First-principles data

AlGaZr [P4/nmm] by MACE-MPA-0 (machine-learned potential) -> shear modulus (Hill average) 63.10 GPa, Young's modulus (Hill average) 157.9 GPa, elastic constant C11 196.2 GPa, elastic constant C12 99.94 GPa, elastic constant C13 39.89 GPa, elastic constant C33 206.4 GPa
ordered ScTe0.5S0.5 [R3m], under biaxial strain of -2% in the (11-20) plane by BEEF-vdW (remark: doubtful: the average over energy may be far from the value at the Fermi level itself, and can even change the other way) -> density of states within about 0.2 eV of the Fermi level 0.222 states/eV per atom
antiperovskite AlCSc3 [Pm-3m] by r²SCAN (remark: doubtful: the average over energy may be far from the value at the Fermi level itself, and can even change the other way) -> density of states within about 0.4 eV of the Fermi level 0.267 states/eV per atom
MgZn2CdS2Se2 [Pm] by DSH -> computed band gap 3.25 eV